acetylacetone (enol) adsorbed on dried amorphous SiO2, with strained, exposed Si and 1.4 free OH per nm², coverage 0.69 per nm², reacted: split into C5H7O2 (on Si) and H (on O), 1 O-H bond opened by rev-vdW-DF2//r2SCAN+rVV10 (remark: the same calculation in r2SCAN+rVV10 missed its lab check; one small patch, and a learned potential made the glass; the surface is metastable, as it has a lower form; other products may be lower) → reactive adsorption energy from the gas (negative if exothermic) -2.26 eV
GaEt3 adsorbed on bare Si(100), with buckled dimers (p(2×2)), coverage 0.85 per nm², reacted: split into GaC4H10 (on Si) and C2H5 (on Si), 1 Ga-C bond opened by HSE06-D3//r2SCAN+rVV10 (remark: the same calculation in r2SCAN+rVV10 missed its lab check; other products may be lower) → reactive adsorption energy from the gas (negative if exothermic) -3.33 eV
HBr adsorbed on bare monoclinic HfO2(001), coverage 0.95 per nm², reacted: split into Br (on Hf) and H (on O), 1 Br-H bond opened by r2SCAN+rVV10 (remark: not checked against measurements; the surface is metastable, as it has a lower form) → reactive adsorption energy from the gas (negative if exothermic) -3.11 eV